Calculated properties

At the r²SCAN+rVV10 level, a rock-salt MgO supercell with 2 of its 16 Mg atoms replaced by Be (most stable arrangement identified, cell fully relaxed at 0 GPa) (remark: not checked against measurements) shows an energy relative to 0.875 rock-salt MgO + 0.125 wurtzite BeO of 183.1 meV per formula unit.
At the HSE06 on r²SCAN+rVV10 geometries level, a periodic (001) heterostructure of alternating B1-phase MgO and BeO layers (period of 7 + 1 cation planes, relaxed to zero stress) (remark: not checked against measurements) shows an energy relative to 0.875 rock-salt MgO + 0.125 wurtzite BeO of 148.3 meV per formula unit.